Calculated properties

Ge, Bi–vacancy pair (Bi_Ge–V_Ge), at the measured lattice, charge 0, spin 1/2, about Cs symmetry, nucleus: Bi with 3 Ge at 2.76 to 2.77 Å, part of the defect, 3.28 Å from the atom with the most spin
functional: HSE06
remark: probably depends on the cell's size; sensitive to the k-mesh; rough, as it's sensitive to the k-mesh; the isotropic part lacks core polarization
A_iso(²⁰⁹Bi): 67.5 MHz
anisotropic ²⁰⁹Bi hyperfine constant b (A∥ = a + 2b): 16.0 MHz